Computed values

compound & case & theory & remark & log10 of the desorption rate constant in s⁻¹ at 200 °C & log10 of the desorption rate constant in s⁻¹ at 300 °C & log10 of the desorption rate constant in s⁻¹ at 400 °C \\
\hline
Ir(MeCp)(chd) adsorbed on Ir(211) & chd: 1,3-cyclohexadiene & detailed balance with unit sticking on r2SCAN+rVV10//rev-vdW-DF2 & the same calculation in rev-vdW-DF2 missed its lab check on binding energies; some starts fell apart, so it may be short-lived & -40.3 & -29.8 & -22.5 \\
Ru(EtCp)(dmpd) adsorbed on Ru(0001) & dmpd: 2,4-dimethylpentadienyl & detailed balance with unit sticking on r2SCAN+rVV10//rev-vdW-DF2 & the same calculation in rev-vdW-DF2 missed its lab check on binding energies; an adsorbed state has a lower form, perhaps behind a barrier & -3.4 & 0.2 & 2.7 \\
SiF3I adsorbed on Si/Ti-terminated C54-TiSi2(131) (axes a < b < c) & - & detailed balance with unit sticking on r2SCAN+rVV10//rev-vdW-DF2 & the same calculation in rev-vdW-DF2 missed its lab check on binding energies & 6.9 & 8.4 & 9.5 \\
H2O adsorbed on the (110) facet of tetragonal-phase MoSi2 terminated by molybdenum and silicon & - & detailed balance with unit sticking on r2SCAN+rVV10//rev-vdW-DF2 & the same calculation in rev-vdW-DF2 missed its lab check on binding energies & 7.2 & 8.5 & 9.4 \\
SiH3N(CH3)2 on Mo(111) & - & detailed balance with unit sticking on rev-vdW-DF2 & this method missed its lab check on binding energies; some starts fell apart, so it may be short-lived & -6.3 & -2.1 & 0.9 \\